DFT results

GGA-PBEsol gives Zn4S3O (space group No. 215) (remark: doubtful: it includes the strain energy of another functional's geometry) an energy of mixing from ZnO and ZnS in the F-43m structure of 70.03 meV/atom.